Q: What does r²SCAN give for the neutral cobalt self-interstitial in orthorhombic Al5 Co1 Sc3 (space group Amm2) (36-atom simulation cell)?
A: The density of states within about 0.4 eV of the Fermi level is 0.496 states/eV per atom.

Task: estimate the WC result for orthorhombic Al6 Co1 Cu1 (space group Pmmm).
Answer: density of states within about 0.4 eV of the Fermi level 0.453 states/eV per atom